DFT results

HSE06 predicts that K at an interstitial site in indium gallium zinc oxide (ZnInGaO4) (R3m) (with the pure elements as reservoirs) (remark: a lower state may be missing; not checked against measurements) has an energy of defect formation with the Fermi level at the gap centre of 2.17 eV, a q minimizing the formation energy E_f(q) at E_F = E_g/2 above the VBM of 1 e and a formation energy (charge +1, Fermi level at VBM) of 0.66 eV.